TiSi2O6 glass, reaction Si-O + H2O → Si-OH + H-O of one molecule with one Si-O bond, for the bond with the lowest-lying transition state identified by r2SCAN on r2SCAN+rVV10 geometries (remark: barely checked against measurements; a learned potential made the glass; probably about 0.2 eV too low, to judge by coupled cluster on molecules; the search is unsure in glasses with a metal; the attacked bond doesn't fully break; includes the molecule's move from another atom, where it may react more easily) -> reaction barrier measured from the molecule's most stable state beside the bond 0.94 eV
monoclinic HfO2 [P21/c], C on O's site next to Si on Hf's site, charge -1, spin 1/2, on the O site with 4 Hf at a mean 2.20 Å, about C1 symmetry, nucleus: O with 3 Hf at 2.03 to 2.14 Å, 3.06 Å from the atom with the most spin by r2SCAN on HSE06 geometries (remark: this charge is never the stable one; in a test radical the isotropic part was over 25% off the all-electron value) -> isotropic ¹⁷O hyperfine constant A_iso -9.96 MHz, ¹⁷O anisotropic hfi parameter (A∥ − a)/2 -4.04 MHz
CH3CH2CH adsorbed on tetragonal MoSi2(110) with mixed Mo/Si termination by optB88-vdW//rev-vdW-DF2 (remark: the same calculation in rev-vdW-DF2 missed its lab check) -> formation energy relative to CH4(g) and H2(g) 1.61 eV
•N≡Ga3 dangling bond with an added F, near the interface of Si3N4 on polar-face GaN, distance from interface 2 1.1 Å, within GaN, (000-1) N-face in contact with Si3N4 by DFT (r2SCAN) (remark: one site in one model; a lower structure may be missing; the passivant doesn't stay bonded at the defect; the defect moves or rebonds away from this site; a nearby site is lower; a lower state of another sort isn't counted; its depth differs with its charge; the same calculation in HSE06 missed its lab check) -> energy of the 0/-1 transition level relative to the valence-band edge of GaN 0.18 eV
Al-doped tetragonal (P42/nmc) ZrO2 with Al on 12.5% of cation sites and compensating vacancies on 3.12% of O sites, epitaxially strained to the (111) plane of the polar phase at 0% biaxial strain, in its own lowest-energy orientation, single Zr28Al4O62 SQS by DFT-LDA (remark: the same calculation in r2SCAN+rVV10 missed its lab check; the polar phase is strongly distorted; the tetragonal cell is distorted, and is tetragonal only on average) -> energy referenced to the polar Pca21 film -38.3 meV per formula unit
SiHI2 adsorbed at 5.7 Cl nm⁻² precoverage on the Ni-terminated δ-Ni2Si(100) surface (axes b<a<c), slab area 1.05 × 10⁻¹⁴ cm² per cell by optB88-vdW//rev-vdW-DF2 (remark: the same calculation in rev-vdW-DF2 missed its lab check on clean surfaces; an adsorbed state may be short-lived) -> change in adsorption energy relative to the clean surface (positive = weaker binding) 0.74 eV
single yttrium atom on the (100) face of tungsten by r2SCAN+rVV10 (remark: this method missed its lab check on barriers; the program warned about an electronic state; the slab's magnetism may be an artefact) -> Ed (hopping, easiest direction) 0.718 eV, hopping diffusion barrier E_hop along the next-easiest direction after the easiest 1.053 eV
shorted FeCAP made of (001)-oriented Pca21 Hf0.5Zr0.5O2 and (111)-oriented, nitrogen-terminated TiN electrodes, 8 cation planes thick, ordered alloy, rock-salt TiN strained to fit the film, abrupt single-domain model, polarization counted from cubic fluorite, with 1/2 O added for each outermost cation at its top interface by PBEsol on r2SCAN+rVV10 geometries (remark: not checked against measurements; an electrode reconstructed) -> ΦBn(P↑) − ΦBn(P↓), averaged over both interfaces -1.22 eV, net energy change on reversing the polarization from down to up 0.93 J/m^2
polar Pca2₁ ZrO2 with cation-site fractions of 3.12% Sr and 6.25% Nb, zero stress, one Zr29Nb2SrO64 special quasirandom structure (SQS) by DFT (r2SCAN) (remark: not checked against measurements) -> a 5.296 Å, b 5.078 Å, lattice parameter c 5.107 Å
gaseous ZnMe(O2CH), name: (formato)(methyl)zinc by G0W0@ωB97X-D3(BJ)//ωB97X-D3(BJ) -> negative of the energy of occupied level 1 relative to vacuum, counted from the highest, degenerate levels grouped 10.6 eV
alpha-Al2O3 [R-3c], interstitial Ir, charge -2, spin 1/2, about C1 symmetry, nucleus: Al with 5 O at 1.80 to 2.20 Å, 2.29 Å from the atom with the most spin by DD-PBE0 on HSE06 geometries (remark: a lower, rearranged state exists; the isotropic part lacks core polarization) -> ²⁷Al isotropic hyperfine coupling constant 29.2 MHz, ²⁷Al dipolar hyperfine coupling b (A∥ = a_iso + 2b) 3.56 MHz
gas-phase dissociative electron attachment e⁻ + Y(NH2)(NEtMe)2 → Y(NH2)(NEtMe) + NEtMe⁻ by B2GP-PLYP-D3(BJ)//ωB97X-D3(BJ) (remark: not checked against measurements) -> thermochemical onset at 0 K 3.03 eV